Sc5Se6 (C2/m) / DFT-r2SCAN / energy of formation -1.94 eV/atom